Computed values

r²SCAN run on CsRuO₃ (cesium ruthenium oxide) in P2₁/c, monoclinic (remark: not the ground state; doubtful) finished: maximum atom-resolved spin moment = 0.640 μB
r²SCAN run on SrV₁₀O₁₅ (strontium vanadium oxide) in Cmce, orthorhombic, +3% uniaxial strain along [010], other dimensions held finished: maximum atom-resolved spin moment = 1.743 μB, energy difference ΔE with respect to the unstrained lattice = 32.10 meV/atom
r²SCAN run on In₂NiFeF₇ (indium nickel iron fluoride) in Imm2, orthorhombic finished: maximum atom-resolved spin moment = 4.220 μB
GGA-PBEsol run on Mn₂MgGeO₆ in R3, rhombohedral, on the lattice of MgMn2SnO6 finished: maximum atom-resolved spin moment = 4.199 μB
rev-vdW-DF2 run on HfTiBr6 in P-31m (remark: doubtful: the k-mesh, or the interpolation on it, may be too coarse) finished: maximum atom-resolved spin moment = 0.510 μB
HSE run on H₄FeO₂Br₂ in C2/m, monoclinic, spins up-down-up-down (remark: doubtful: the run may have ended in a false, metastable or unconverged electronic or spin state) finished: maximum atom-resolved spin moment = 3.642 μB
r²SCAN run on intermetallic Ru₂Ir₉Co in P4/mmm, tetragonal, -1% biaxial strain in the (100) plane (remark: doubtful) finished: maximum atom-resolved spin moment = 1.868 μB
r²SCAN run on MnC₁₈N₅H₁₆O₄ in P1̄, triclinic, +4.5% uniaxial strain along [001] finished: maximum atom-resolved spin moment = 3.645 μB